Compound	System	Theory	Remark	Frequency of resonant phonon scattering [THz]
elemental silicon-I	substitutional vanadium, defect charge -1, spin magnetic moment 2 μB	r²SCAN + T-matrix	not checked against measurements; leaves out scattering by the defect's spin or reorientation	3.1
3C-carborundum	Co_C center, charge state +1, Co relaxed off-center, resembling an interstitial–vacancy pair	PBEsol (partly with r²SCAN force constants) + T-matrix	not checked against measurements; the defect's scattering is probably a little low; a weak resonance can come from the cell's size; from a small supercell, whose images affect the defect strongly; rough, as a distortion around the defect is nearly unstable	2.1